La3PbSn6 [Cmmm, orthorhombic], point defect B_i by DFT-r2SCAN → binding energy of an extra boron atom to the host lattice -1.71 eV, relaxation volume of one B interstitial 6.9 Å^3, total magnetic moment of the cell with one extra B atom relative to the pristine cell 0.00 μ_B
Mo2GaC MAX phase [P63/mmc], interstitial B by DFT-r2SCAN → binding energy of an extra boron atom to the host lattice -1.21 eV, relaxation volume of one B interstitial 8.6 Å^3, total magnetic moment of the cell with one extra B atom relative to the pristine cell 0.00 μ_B